Simulation summary

lone indium adatom on monolayer MoSe<sub>2</sub> by r2SCAN+rVV10 → nearest-neighbour distance to Se at the preferred adsorption site 2.99 Å, adsorption height at the most stable site, measured from the clean surface's topmost atom 2.28 Å, Bader charge at the preferred adsorption site 0.62 e, adatom local spin magnetic moment, magnitude, by Hirshfeld analysis at the energetically most favourable site 0.10 Bohr magnetons